When fcc Ru is calculated with rSCAN, the bulk modulus is 333 GPa. Experiment gives Ru (P63/mmc) a bulk modulus of 320.8 GPa (298 K, isothermal).